Calculated properties

crystal	system	functional	remark	result
reaction Ti(CH3)Cl3* → TiCl3* + CH3* on Al-terminated Al3Ti(110) precovered with 3.6 CH3CH(CH2)CH3 per nm²	periodic surface cell of 1.4 square nanometres	harmonic transition-state theory on optB88-vdW//rev-vdW-DF2	the same calculation in rev-vdW-DF2 missed its lab check on clean surfaces' barriers; the barrier may be too high, as the path starts above the reactants' lowest state; the layer rearranges into a higher form than its reference, and a lower one may exist; a lower path may have been missed; DFT didn't follow the whole path; may be too fast, as any rise to the separated fragments isn't counted	log10 of the forward rate constant in s⁻¹ (200 °C) -1.3; log10 of the forward rate constant in s⁻¹ (300 °C) 0.8; log10 of the forward rate constant in s⁻¹ (400 °C) 2.4; log10 of the reaction probability per collision from the gas (300 °C, if the layer doesn't block it) -9.1
reaction Rh(cod)(Cp)* → Rh(Cp)* + cod* on Rh(211)	cod: 1,5-cyclooctadiene	harmonic transition-state theory on rev-vdW-DF2	this method missed its lab check on barriers; an adsorbate's ring lies on the surface, and has nearly left its metal; DFT didn't follow the whole path	log10 of the forward rate constant in s⁻¹ (200 °C) 8.7; log10 of the forward rate constant in s⁻¹ (300 °C) 9.5; log10 of the forward rate constant in s⁻¹ (400 °C) 10.0; log10 of the backward rate constant in s⁻¹ (300 °C, per site at unit coverages) -4.2